Simulation summary

SiGeO$_4$ in the Theta-1 (TON) structure with 12 CF$_2$ groups at bridging sites by PBE-D4 -> bulk modulus under uniform strain 31.3 GPa, static dielectric constant ε$_s$ 4.41, E$_{bind}$(H$_2$O) 20.9 kJ mol⁻¹